First-principles data

cotunnite-type CaH2 in Pnma, Y substituting for Ca, 1 in 8 by PBEsol (remark: doubtful: it includes the strain energy of another functional's geometry) → substitution energy E_sub 0.46 eV
cubic Laves phase Pt2Ca, copper replacing platinum (Cu_{Pt}), sublattice concentration 1/16 by r2SCAN → substitution energy E_sub 0.97 eV
GeSi7 in P1, triclinic, cobalt replacing silicon (Co_{Si}) (site 3 of 7), sublattice concentration 1/28 by MACE-MPA-0 (machine-learned potential) → substitution energy E_sub 1.10 eV
HfNi5 in F-43m, Au substituting for Ni (16-fold site), 1 in 20 by PBEsol → substitution energy E_sub -0.73 eV
ZnMgSSe in Pmm2, orthorhombic, bromine replacing selenium (Br_{Se}), sublattice concentration 1/8 by PBE → substitution energy E_sub 1.24 eV
SrLiSbS3 in P2_1/c, monoclinic, nickel replacing lithium (Ni_{Li}), sublattice concentration 1/4 by AM05 (remark: doubtful: it includes the strain energy of another functional's geometry) → substitution energy E_sub 2.67 eV
TaWTe4 in P-6m2, hexagonal, bismuth replacing tantalum (Bi_{Ta}), sublattice concentration 1/4 by rev-vdW-DF2 → substitution energy E_sub 2.37 eV
Al3In3P2Sb4 in P3m1, trigonal, arsenic replacing phosphorus (As_{P}) (next to 4 In), sublattice concentration 1/6 by PBE+D3(BJ) (remark: doubtful: it includes the strain energy of another functional's geometry) → substitution energy E_sub -0.04 eV
corundum-type indium(III) oxide in R-3c, rhombohedral, zirconium replacing indium (Zr_{In}), sublattice concentration 1/12 by r2SCAN+rVV10 → substitution energy E_sub -3.99 eV
GeSb2S4 in R3m, Pb substituting for Sb (site 1 of 2), 1 in 8 by LAK (remark: doubtful: it includes the strain energy of another functional's geometry) → substitution energy E_sub -0.94 eV
wurtzite ZnS in P63mc, N substituting for S, 1 in 18 by PBEsol → substitution energy E_sub 3.00 eV
AlGa2ScN4 in P-42m, tetragonal, tin replacing aluminum (Sn_{Al}), sublattice concentration 1/4 by PBE → substitution energy E_sub 4.28 eV